Computed values

crystal  symmetry  system  functional  result  measured
SnHgS2  R-3m  -  PBE  electronic density of states near the Fermi level (within about 0.2 eV) 0.322 states/eV per atom; mean Fermi speed 5.594 10⁵ m/s  -
rhombohedral Li2NbSbO6  R3  on the lattice of Li2NbBiO6  PW91  direction-averaged hole mass mh (harmonic mean) 3.140 m_0  -
hexagonal SiGe  P-6m2  -1.6% biaxial strain in the (0001) plane  Tersoff (force field)  energy difference ΔE with respect to the unstrained lattice 7.011 meV atom⁻¹; average in-plane stress (tensile positive) -3.364 GPa  -
orthorhombic YbSi  Cmcm  -  PBE  longest Yb bond length in the first coordination shell 3.877 Å  -
half-Heusler DyPtBi  -  +0.5% biaxial strain in the (001) plane  PBE  density 12.02 g/cm³; average nearest-neighbor distance ⟨dNN⟩ 2.940 Å; distance from dysprosium to the closest atom in its first coordination shell 2.940 Å; longest Dy bond length in the first coordination shell 2.940 Å  -
trigonal SiSSe  P3m1  -  r2SCAN+rVV10  atomic volume 20.0 Å^3/atom  -
cubic potassium fluoride (KF)  Fm-3m  at 10 GPa  PBE  theoretical Eg^dir 7.314 eV  KF (rocksalt, Fm-3m) at ambient pressure: band gap = 10.7 eV
tetragonal zirconium(IV) oxide (ZrO2)  P4_2/nmc  +2% uniaxial strain along [001]  CHGNet 0.3.0 (machine-learned potential)  energy difference ΔE with respect to the unstrained lattice 2.465 meV atom⁻¹; uniaxial stress (tension positive) 3.902 GPa  -